Calculated properties

When a random alloy of Ga1.958Dy0.042O3 (space group C2/m) is calculated with hybrid DFT (HSE06) (remark: 4f levels left out), the calculated bandgap is 4.18 eV.